First-principles data

When Ra2ThO4 [Pbam] is calculated with r²SCAN shifted to the HSE06 gap, the zero-frequency electronic refractive index is 1.95, the high-frequency dielectric constant ε∞ is 3.80, the index of refraction n for 589 nm light is 1.99, the Δn(λ → ∞) is 0.039, the double refraction for 589 nm light is 0.045 and the Abbe number is 37. When C8H4Br6 [C2/c] is calculated with r²SCAN+rVV10 shifted to the HSE06 gap, the zero-frequency electronic refractive index is 1.92, the high-frequency dielectric constant ε∞ is 3.67, the index of refraction n for 589 nm light is 1.97, the Δn(λ → ∞) is 0.090, the double refraction for 589 nm light is 0.109 and the Abbe number is 22. When KAtO3 [R3m] is calculated with r²SCAN shifted to the HSE06 gap with spin–orbit coupling, the zero-frequency electronic refractive index is 2.60, the high-frequency dielectric constant ε∞ is 6.77, the index of refraction n for 589 nm light is 2.59, the Δn(λ → ∞) is 0.431, the double refraction for 589 nm light is 0.270 and the threshold energy for direct absorption of 1 per micrometer is 0.98 eV. When C16H16CdN6O8 [P-1] is calculated with r²SCAN+rVV10 shifted to the HSE06 gap, the zero-frequency electronic refractive index is 1.77, the high-frequency dielectric constant ε∞ is 3.12, the index of refraction n for 589 nm light is 1.80, the Δn(λ → ∞) is 0.236, the double refraction for 589 nm light is 0.260 and the Abbe number is 28.